1. O3-type NaCrS2 [R-3m]: r2SCAN and HSE06 ε(0) 10.4
2. Ca2Ru3O8 [C2/m]: r2SCAN and HSE06 ε(0) 14.4
3. Y3BiO6 [R-3]: DFT-r2SCAN ε(0) 26.1
4. Ni3V2O8 [Cmce]: PBEsol+U ε(0) 10.0